At the HSE06 on r2SCAN geometries level, ZnO:V (P63mc, [V] = 1.2×10²¹ cm⁻³, 2.78% of Zn sites) (neutral dopants in a periodic supercell, undoped r2SCAN lattice parameters, without SOC) (remark: not checked against measurements) shows a calculated mean position of the majority-spin V d level in the band gap with respect to the valence band top of 0.88 eV, a calculated bottom of the majority-spin vanadium d band inside the band gap above the valence-band edge of 0.85 eV, a calculated highest energy of the majority-spin V d-like gap state above the top of the valence band of 0.90 eV, a filling fraction of the majority-spin V d state in the bandgap of 100 % and a localisation on the V atom of the majority-spin in-gap V d band of 74 %.